Calculated properties

At the hybrid DFT (HSE06) level, Ca2TiReO6 (P2_1/c) shows a calculated electronic band gap of 1.45 eV.
At the hybrid DFT (HSE06) level, Pb2PO3F3 (Cc) shows a calculated smallest direct band-gap energy Eg,dir of 5.24 eV.
At the the learned potential PET-MAD, at its own relaxed structure and not DFT's level, LiLuPtAl (F-43m) shows a MLFF-relaxed volume of 16.77 Å^3/atom, a formation energy of the structure optimised solely with a machine-learnt potential of -0.918 eV/atom and a ΔE_hull from MLFF-only structural relaxation of 12 meV per atom.
According to DFT-PBE, Tl2TiO3 (P2_1/m) has a ΔHf of -1.90 eV/atom.